We ran r²SCAN on BiCuW2O8 (P-1, no. 2) and found that its closest W–O contact distance is 1.77 angstrom, its closest Cu–O contact distance is 1.84 angstrom and its closest Bi–O contact distance is 2.35 angstrom.

We ran r²SCAN on LiMgAlH6 (P321) and found that its closest Al–H contact distance is 1.73 angstrom, its closest Li–H contact distance is 1.85 angstrom and its closest Mg–H contact distance is 1.91 angstrom.

We ran r²SCAN on CdRh2O4 (Fd-3m, no. 227) and found that its closest Rh–O contact distance is 2.05 angstrom and its closest Cd–O contact distance is 2.18 angstrom.

We ran r2SCAN+rVV10 on Y2(CO3)2(C2O4)·2H2O (Cmcm) and found that its closest H–O contact distance is 0.98 angstrom, its closest C–O contact distance is 1.25 angstrom and its closest Y–O contact distance is 2.33 angstrom.

When CaTi2O5 (Pmmn, no. 59) is calculated with r²SCAN, the closest Ti–O contact distance is 1.71 angstrom and the closest Ca–O contact distance is 2.40 angstrom.

We ran r²SCAN on KPrPdO3 (C2/m) and found that its closest Pd–O contact distance is 2.00 angstrom, its closest Pr–O contact distance is 2.38 angstrom and its closest K–O contact distance is 2.68 angstrom.

When Ba2InSbSe5 (Cmc21, no. 36) is calculated with r2SCAN+rVV10, the closest In–Se contact distance is 2.55 angstrom, the closest Sb–Se contact distance is 2.61 angstrom and the closest Ba–Se contact distance is 3.25 angstrom.

We ran r²SCAN on Mo9Se11 (P63/m, no. 176) and found that its closest Mo–Se contact distance is 2.52 angstrom.

When V3S2 (I4/mmm) is calculated with r2SCAN+rVV10, the closest V–S contact distance is 2.40 angstrom.

When YAgTe2 (P-421m, no. 113) is calculated with r2SCAN+rVV10, the closest Ag–Te contact distance is 2.88 angstrom and the closest Y–Te contact distance is 3.02 angstrom.

We ran r2SCAN+rVV10 on AsS2 (C2) and found that its shortest S–S distance is 2.05 angstrom and its closest As–S contact distance is 2.26 angstrom.

We ran r2SCAN+rVV10 on palladium(II) bromide (C2/c, no. 15) and found that its closest Pd–Br contact distance is 2.45 angstrom.

We ran r2SCAN+U on BaFe(AsO4)2 (C2/m, no. 12) and found that its closest As–O contact distance is 1.66 angstrom, its closest Fe–O contact distance is 1.82 angstrom and its closest Ba–O contact distance is 2.72 angstrom.

When Ga2MoO6 (P42/mnm, no. 136) is calculated with r²SCAN, the closest Mo–O contact distance is 1.91 angstrom and the closest Ga–O contact distance is 1.95 angstrom.

When Ag2PdP2O7 (C2/c, no. 15) is calculated with r²SCAN, the closest P–O contact distance is 1.50 angstrom, the closest Pd–O contact distance is 2.02 angstrom and the closest Ag–O contact distance is 2.31 angstrom.

When KNaEuNbO5 (P4/nmm, no. 129) is calculated with r²SCAN, the closest Nb–O contact distance is 1.84 angstrom, the closest Na–O contact distance is 2.27 angstrom, the closest Eu–O contact distance is 2.45 angstrom and the closest K–O contact distance is 2.85 angstrom.

We ran r2SCAN+U on Ba2CoReO6 (Fm-3m) and found that its closest Re–O contact distance is 1.92 angstrom, its closest Co–O contact distance is 2.13 angstrom and its closest Ba–O contact distance is 2.86 angstrom.

We ran r²SCAN on β-BaZn2As2 (I4/mmm, no. 139) and found that its closest Zn–As contact distance is 2.56 angstrom and its closest Ba–As contact distance is 3.47 angstrom.

We ran r2SCAN+rVV10 on Sr3Ge2P4 (P21/c) and found that its closest Ge–P contact distance is 2.31 angstrom and its closest Sr–P contact distance is 3.03 angstrom.

When BaBe(PO4)F (Cc, no. 9) is calculated with r²SCAN, the closest P–O contact distance is 1.52 angstrom, the closest Be–F contact distance is 1.56 angstrom and the closest Ba–O contact distance is 2.76 angstrom.

We ran r2SCAN+U on Ba2MnSi2O7 (P-421m) and found that its closest Si–O contact distance is 1.60 angstrom, its closest Mn–O contact distance is 2.05 angstrom and its closest Ba–O contact distance is 2.69 angstrom.

We ran r²SCAN on Ag2Pd(SO4)2 (P-1, no. 2) and found that its closest S–O contact distance is 1.46 angstrom, its closest Pd–O contact distance is 2.03 angstrom and its closest Ag–O contact distance is 2.42 angstrom.

We ran r²SCAN on Sr4Hf3SnO12 (P-1, no. 2) and found that its closest Hf–O contact distance is 2.07 angstrom, its closest Sn–O contact distance is 2.07 angstrom and its closest Sr–O contact distance is 2.53 angstrom.

When LaScGeO5 (C2/c, no. 15) is calculated with r²SCAN, the closest Ge–O contact distance is 1.76 angstrom, the closest Sc–O contact distance is 1.99 angstrom and the closest La–O contact distance is 2.24 angstrom.